Formula & Symmetry & Case & Functional & Remark & Result \\
\hline
alpha-Ge & - & pair made of carbon on a lattice site and a hydrogen interstitial defect, -1 charge state, lattice parameters fixed at experimental values & r²SCAN & such values missed their lab check; one k-point can split like atoms by about 0.3 eV & Ge 2p binding energy shift relative to defect-free bulk in the initial-state approximation (single atom 5.3 Å from the defect centre) -0.24 eV \\
zinc-blende Si$_{0.5}$Ge$_{0.5}$ & F$\bar{4}$3m, cubic & pair made of a fluorine interstitial defect and an oxygen interstitial defect, chemically ordered alloy, defect charge +1 & r²SCAN & such values missed their lab check; one k-point can split like atoms by about 0.3 eV & Ge 2p binding energy shift relative to defect-free bulk in the initial-state approximation (single atom 2.3 Å from the defect centre) 1.30 eV; Ge 2p core-electron binding energy shift ΔCEBE referenced to defect-free bulk (initial-state model, mean of 2 atoms at a distance of 3.0 Å from the defect centre) 0.04 eV; Ge 2p binding energy shift relative to defect-free bulk in the initial-state approximation (single atom 3.1 Å from the defect centre) 0.52 eV; Ge 2p core-electron binding energy shift ΔCEBE referenced to defect-free bulk (initial-state model, mean of 4 atoms at a distance of 4.3 Å from the defect centre) 0.32 eV \\